compound & symmetry & method & remark & result \\
\hline
InRhVO6 & Pm & r²SCAN & - & volumetric mass density 5.57 g/cc; decomposition energy (negative if stable) 53 meV atom⁻¹; atomization energy per atom 5.07 eV per atom; DOS at the Fermi level 0.14 per eV per atom \\
Ga$_{2}$GeO$_{8}$SiSr & P2$_{1}$/c & r²SCAN & - & ΔH$_{f}$ -2.49 eV per atom \\
rhombohedral Ca$_3$TbAlTi$_3$O$_{12}$(0001) surface & R3, rhombohedral & r²SCAN & may be polar & surface energy per unit area 1.20 J m-2 \\
Fe3CoSb4 & P-3m1 & r²SCAN & - & mean atomic volume 18.0 A^3/atom \\